elementary step HCOOH(ad) → COOH(ad) + H(ad) on acac-modified Ir(211) (ligand density 1.6 nm⁻²), 1.82 nm² cell, acac: acetylacetonate; r2SCAN+rVV10//rev-vdW-DF2 (remark: the same calculation in rev-vdW-DF2 missed its lab check on clean surfaces' barriers; the layer rearranges into a lower form than its reference; the layer has a lower arrangement that the search missed; counts from the reactant's rearranged layer; the top may be too high, as its layer is in a higher form than the reactant's; the search may have missed a lower arrangement of the layer); reaction barrier measured from the adsorbed reactant 0.21 eV
monoclinic HfO2 (P21/c), Ba on Hf's site next to W on Hf's site, charge -1, spin 1/2, about C1 symmetry, nucleus: Hf with 7 O at 2.06 to 2.19 Å, 3.24 Å from the atom with the most spin; HSE06 (remark: hardly checked against measurements for such a metal; the isotropic part lacks core polarization); Hf-177 isotropic HFCC 35.7 MHz; ¹⁷⁷Hf anisotropic hyperfine parameter b (A∥ = a + 2b) 1.30 MHz
gallium zinc oxide (amorphous, 1 Ga per 2 Zn), O atom (bonded to 3 Ga at 1.84 to 1.92 Å), defect-free, melt-quenched sample 7; LAK on r2SCAN geometries (remark: such values missed their lab check; a learned potential made the glass); ¹⁷O C_Q 5.26 MHz
B substituted for Si at the Ta-terminated WC-type TaN(0001) // Pnma NiSi(010) coincidence interface, 1.42 nm² of interface per solute atom, surface cell ratio 5:19, relative rotation 7.4°, residual TaN strain 3.5% / -3%; r2SCAN (remark: this method missed its lab check; an idealized interface, with no sites tried inside the TaN; the host has moments that may be an artifact; the conductor would break within itself first); Rice-Wang change in work of separation per solute atom, solute on the NiSi fracture surface (negative if embrittling) 0.07 eV; ΔW_sep (solute on the NiSi fracture surface) 0.01 J/m^2
ScF3(100) at its sixfold site, ligand transfer F* + AlCl(CH3)2 → CH3* + AlFCl(CH3), which hands CH3 to a top Sc atom (originally bonded to 6 F), 1.62 nm² cell; ωB97M-V//r2SCAN+rVV10 (remark: not checked against measurements); E_ads before reaction (negative = bound) -2.36 eV; overall reaction energy, separated reactants to separated products 0.66 eV; reaction energy to the adsorbed products, referenced to the separated reactants, excluding desorption -2.23 eV; product desorption energy 2.89 eV
TS3 structure for aqueous OH⁻ cleavage of the Si-Si bond of the silicon cluster model Si(SiH3)2(OH)-SiH3, no further explicit waters, etchant at 1 mol/L, associative path; at this point: H transfer; B3LYP-D4/C-PCM; length of the Si–Si bond to the leaving group 3.999 Å; modulus of the imaginary frequency ωi 1125 cm⁻¹
gallium zinc oxide (amorphous, 1 Ga per 5 Zn), O atom (neighbours Zn at 1.83 Å (which has 3 O), Zn at 1.89 Å (5 O), Zn at 1.94 Å (4 O); 3.22 Å from the defect) at an O vacancy (charge +2; the missing O was bonded to 4 Zn; nearest metals Zn at 2.3 Å, Zn at 2.7 Å, Zn at 2.8 Å, Zn at 3.4 Å and Zn at 3.7 Å), 1 eV line broadening, absolute energy scale set by the measured peak of ZnO; r2SCAN with a full core hole (remark: such values missed their lab check; a learned potential made the glass); O K-edge absorption onset at a cross section of 0.25 Mb 531.14 eV; O K-edge XAS centroid (528–548 eV) 538.56 eV; X-ray absorption peak energy Ep (O K edge, 1st of 3 peaks) 535.0 eV; energy of the 2nd of 3 peaks in the O K-edge XANES 539.8 eV; energy of the 3rd of 3 peaks in the O K-edge XAS spectrum 544.9 eV
the gas-phase abstraction Ti(CH3CH(CH3)O)4 + CH3 → Ti(CH3CH(CH3)O)3(CH3C(CH3)O) + CH4; transition-state theory with Eckart tunneling on PW6B95-D3(BJ)//ωB97X-D3(BJ) (remark: not checked against measurements); log10(k∞/cm³ molecule⁻¹ s⁻¹) at 100 °C -15.0; log10(k∞/cm³ molecule⁻¹ s⁻¹) at 200 °C -14.5; log10(k∞/cm³ molecule⁻¹ s⁻¹) at 300 °C -14.2; log10(k∞/cm³ molecule⁻¹ s⁻¹) at 400 °C -13.9
SiO2/Si3N4 stack, Si atom (bonded to 4 N at 1.64 to 1.84 Å; 1.6 Å from the defect's centre; 3.9 Å into the amorphous Si3N4 from the interface) at an N dangling bond (backed by two Si) (charge -1; 4.4 Å into the amorphous Si3N4 from the interface) in a stack; HSE06 (remark: one small model of the interface); ground-state intrinsic atomic orbital (IAO) charge on the silicon atom 1.46 e
monoclinic ZrO2 (P21/c), Sc on Zr's site next to Ti on Zr's site, charge 0, spin 1/2, about C1 symmetry, nucleus: Zr with 7 O at 2.04 to 2.26 Å, 2.18 Å from the atom with the most spin; PBEsol on HSE06 geometries (remark: a lower, rearranged state exists; the isotropic part lacks core polarization); ⁹¹Zr dipolar hyperfine term T (A∥ = a_iso + 2T) 0.18 MHz
amorphous In-Ga-Zn oxide (In:Ga:Zn = 1:3:2), O atom (bonded to 2 Ga and 1 Zn at 1.84 to 1.94 Å), defect-free, quenched sample 8; LAK on r2SCAN geometries (remark: such values missed their lab check; a learned potential made the glass); ¹⁷O C_Q 5.57 MHz
MoO2F2(ads) → MoO2F(ads) + F(ads) on Mo(110) at a Si precoverage of 10.7 nm⁻², supercell area of 1.12 nm²; harmonic transition-state theory on r2SCAN+rVV10//rev-vdW-DF2 (remark: the same calculation in rev-vdW-DF2 missed its lab check on clean surfaces' barriers; no saddle, as the path falls straight to the products; may be too fast, as any rise to the separated fragments isn't counted); log10 of the reaction probability per gas-surface collision at 300 °C 0.0
tantalum nitride (TaN) (Fm-3m), unsupported nanowire of diameter 0.99 nm with its axis along [100], made, periodic Ta16N16 cell of 32 atoms, current parallel to the wire, at 300 K; PBEsol + non-self-consistent spin-orbit coupling on rescaled r2SCAN geometries (remark: not checked against measurements; functionals differ widely on its moments); conductance in the ballistic limit 7.94 G₀; ballistic conductance per unit area 0.803 ×10¹⁵ S/m²; ratio of ballistic conductance per cross-sectional area to that of the bulk 0.569; σ/σ_bulk in the constant relaxation time approximation with τ = τ_bulk 0.244
low-density amorphous InGaZnO4 (5.24 g/cm³), Zn atom (neighbours O at 1.96, 1.98 and 2.03 Å; H at 1.65 Å; nearest metal In at 3.13 Å; 1.65 Å from the defect) at an O vacancy holding one H (charge -1; as H on metal; the missing O was bonded to 2 In and 1 Zn; nearest metals In at 1.5 Å, In at 1.8 Å, Zn at 2.1 Å, Ga at 3.3 Å and Zn at 3.5 Å); r2SCAN (remark: not checked against measurements; a learned potential made the glass; it may ionize in a larger cell; metals trap two of the electrons, and in HSE06 such forms are almost never as stable as charge +1; without the cell's charged background, about 0.2 eV higher per unit of positive charge; with the core hole its sign may differ); initial-state ΔBE(Zn 1s) vs. the Zn mean in the defect-free film 0.19 eV; ΔEB(Zn 1s, initial state) with respect to the same site in the defect-free cell 0.64 eV
the reaction AlCl2* → AlCl* + Cl* on Al/Co-terminated CoAl(110) precovered with 5.5 P per nm², 0.91 nm² cell; RPBE//rev-vdW-DF2 (remark: the saddle has no imaginary mode on a rigid slab; the surface itself rearranges); change in transition-state energy from the clean surface, with both energies relative to the gas 0.98 eV
α-Al2O3 (R-3c), interstitial Ru, charge +3, spin 1/2, about C1 symmetry, nucleus: Ru with 6 O at 1.93 to 2.07 Å and 1 Al at 2.26 Å, part of the defect and with the most spin; DD-PBE0 on HSE06 geometries (remark: transition-metal guests' couplings missed their lab check; the orbital term is left out, and may be large); ¹⁰¹Ru isotropic hyperfine constant 88.0 MHz; dipolar hyperfine coupling T of ruthenium-101 (A∥ = a_iso + 2T) 32.9 MHz
C2H5 adsorbed on a Ru(0001) slab already carrying 1.9 chd per nm², 1.59 nm² cell, chd: 1,3-cyclohexadiene; optB88-vdW//rev-vdW-DF2 (remark: the same calculation in rev-vdW-DF2 missed its lab check on clean surfaces; the clean surface's cell may differ in width); change in E_ads with respect to the pristine surface (positive = less strongly bound) 0.12 eV
amorphous In-Zn oxide (In:Zn = 2:1), O atom (bonded to 4 In; 3.55 Å from the defect) at an O vacancy holding two H (charge 0; as two H on metals; the missing O was bonded to 2 In and 2 Zn; nearest metals Zn at 2.1 Å, In at 2.3 Å, In at 2.5 Å, In at 3.0 Å and Zn at 3.3 Å); r2SCAN (remark: such values missed their lab check; a learned potential made the glass; includes a lasting rearrangement of the glass; the sign means little, as η is near 1); ¹⁷O C_Q -1.16 MHz; EFG asymmetry parameter η 0.98
bare (111)-oriented palladium surface, O atom (bonded to H and C, and to Pd of the surface) of intact adsorbed MeOH, adsorption density 0.95 nm⁻²; r2SCAN ΔSCF on r2SCAN+rVV10 geometries; O 1s binding energy (referenced to the Fermi level, calibrated to one measured line) 532.61 eV
tungsten silicide (WSi2) (I4/mmm), W–Si vacancy pair; RPBE + transition-state theory with r2SCAN vibrations (remark: the same calculation in r2SCAN missed its lab check on diffusion in compounds; a lower path may exist; uses lower magnetic states in which it wasn't relaxed); log10 D_defect (cm²/s) at 300 °C, in-plane (⊥ c) -33.9
gaseous CF2ClI, name: chlorodifluoroiodomethane; binary-encounter-Bethe (BEB) theory on G0W0 levels//ωB97X-D3(BJ) (remark: not checked against measurements); total ionization cross section at an incident electron energy of 12 eV 0.477 Å²; total ionization cross section at an incident electron energy of 15 eV 1.87 Å²; total ionization cross section at an incident electron energy of 20 eV 4.28 Å²; total ionization cross section at an incident electron energy of 30 eV 7.93 Å²; total ionization cross section at an incident electron energy of 50 eV 11.0 Å²; total ionization cross section at an incident electron energy of 70 eV 11.7 Å²
layered hexagonal (held flat) GaN with Zn on 8.33% of the cation sites and Hf on 8.33% of the cation sites, clamped to the wurtzite phase's (0001) plane at +2% biaxial strain, one quasi-random Ga40Zn4Hf4N48 cell; r2SCAN+rVV10 (remark: not checked against measurements); a-axis lattice constant 3.284 Å; c-axis lattice parameter 4.839 Å
fluorinated In2O3(111) surface of the bixbyite phase at a F coverage of 3.4 nm⁻², reaction In* + 3 F* + 3 Hdmae(g) → In vacancy + In(dmae)3(g) + 3 HF(g) (dmae = 2-dimethylaminoethoxide) at a top In atom (originally bonded to 3 O and 3 F), 1.78 nm² supercell; r2SCAN+rVV10 (remark: this method missed its lab check on which materials etch); overall reaction energy per removed atom 5.70 eV
[TiCl(OH)2(H2O)3](aq), spin-1/2 octahedral complex; ωB97M-V/SMD//B3LYP-D4 with 12 explicit outer waters; Σq_IAO(outer H2O) 0.14 e
bare (0001)-oriented cobalt surface, ordered monolayer of the phosphonic acid C10H6F17O3P (R-PO(OH)2 → RPO3H* + ½ H2, R = 1H,1H,2H,2H-perfluorodecyl), 1-molecule cell, 2.72 molecules/nm²; optB88-vdW on rev-vdW-DF2 geometries (remark: not checked against measurements; uncertain by about 0.2 μB); adsorption-induced change in the spin magnetic moment of the ferromagnetic slab -0.1 μB per molecule
indium zinc oxide (amorphous, 1 In per 3 Zn), H atom (of a hydroxyl; nearest O at 0.977 and 1.99 Å; its O has Zn at 1.94 Å (which has 4 O), Zn at 2.14 Å (5 O), In at 2.45 Å (4 O)) at interstitial H (charge -1; as a hydroxyl; nearest metals Zn at 2.4 Å, Zn at 2.9 Å, In at 2.9 Å, Zn at 2.9 Å and In at 3.0 Å); r2SCAN (remark: such values missed their lab check, which had only other elements; a learned potential made the glass; it may ionize in a larger cell; metals trap two of the electrons, and in HSE06 such forms are almost never as stable as charge +1; includes a lasting rearrangement of the glass); ²H quadrupole coupling C_Q (eQV_zz/h) 0.264 MHz; EFG asymmetry parameter η 0.03
Ge(111), with one H on each top Ge atom, etch step F2(g) → F (on a further Ge) + F (on a further Ge), with the surface's Ge-H parted, and Ge-H and H-F formed (the first reaction of F2 near the Ge-Ge back bond of (*Ge)GeF3; once the site has reacted with 2 HF), 1.25 nm² cell; rev-vdW-DF2//r2SCAN+rVV10 (remark: not checked against measurements); adsorption energy E_ads before reaction (negative = exothermic) -0.09 eV; ΔE (separated reactants → product) -4.91 eV
hydroxylated wurtzite ZnO(10-10), with 3.0 terminal OH, 3.0 bridging OH and 3.0 H2O per nm², surface Zn atom (bonded to 3 O, and to 3 F of the adsorbate; 1.5 Å below the adsorbate-free surface's top heavy atom) beside reacted MoF6 (turned into F6MoO (with O from the slab, on Zn)), coverage 0.75 per nm²; r2SCAN ΔSCF on r2SCAN+rVV10 geometries (remark: its lab check passed, but had no case like this; other products may be lower); XPS chemical shift of Zn 2p3/2 from the substrate component 0.26 eV; Zn 2p3/2 BE shift from the substrate line (initial-state part only) -0.34 eV; final-state contribution to the Zn 2p3/2 core-level shift relative to the substrate peak 0.60 eV
monoclinic Ga2O3, Al–Ti complex (Al(Ga)–Ti(Ga)), charge 0, spin 1/2, on the Ga site with 6 O at a mean 2.00 Å and the Ga site with 6 O at a mean 2.00 Å, about C1 symmetry, nucleus: Ti with 6 O at 1.96 to 2.15 Å, part of the defect and with the most spin; DD-PBE0 on HSE06 geometries (remark: not checked against measurements); CQ(⁴⁷Ti) 36.0 MHz
splitting of adsorbed cyclo[CH(SiCl)CHCHCHCH] into surface-bound cyclopentadienyl and SiCl on the silicon-terminated (210) face of HfSi (lattice constants b < c < a); RPBE//rev-vdW-DF2 (remark: the saddle has no imaginary mode on a rigid slab); reaction barrier measured from the adsorbed reactant 0.71 eV
gaseous Mn(NH2)(CO)3, name: amidotricarbonylmanganese; binary-encounter-Bethe (BEB) theory on Hartree-Fock orbitals with an ωB97M-V threshold (remark: not checked against measurements); total ionization cross section at an incident electron energy of 10 eV 0.166 Å²; total ionization cross section at an incident electron energy of 12 eV 0.576 Å²; total ionization cross section at an incident electron energy of 15 eV 1.35 Å²; total ionization cross section at an incident electron energy of 20 eV 3.19 Å²; total ionization cross section at an incident electron energy of 30 eV 7.23 Å²; total ionization cross section at an incident electron energy of 50 eV 11.3 Å²
adsorbed AlH(CH3)Cl on θ-CuAl2(101) with mixed Al/Cu termination; optB88-vdW//rev-vdW-DF2 (remark: the same calculation in rev-vdW-DF2 missed its lab check); adsorption energy (negative values indicate binding) -1.46 eV; E_form using solid Al and CH4, HCl and H2 gases as references -1.70 eV